tetragonal Pb2BiTaO6 (P4/mmm, No. 123) by BLYP => wavenumber of the lowest-lying optical phonon at the Brillouin zone centre (negative if imaginary) -275.6 cm-1